Calculated properties

We ran r²SCAN+rVV10 on tetragonal ordered Mg$_{0.5}$Cd$_{0.5}$Te (P$\bar{4}$m2) and found that its formation energy is -0.8 eV per atom.

We ran PET-OMat-S+D3(BJ) (machine-learned potential) on rhombohedral MgGeN$_2$ (R$\bar{3}$m) and found that its formation energy is -0.6 eV per atom.

We ran SCAN on rhombohedral AgInS$_2$ (R$\bar{3}$m) (remark: doubtful: it includes the strain energy of another functional's geometry) and found that its formation energy is -0.5 eV per atom.

When monoclinic HfMo$_2$N$_3$ (C2/m) (C2/m-type order, 33% pairs of dissimilar atoms) is calculated with DFT-PBE, the formation energy is -0.7 eV per atom.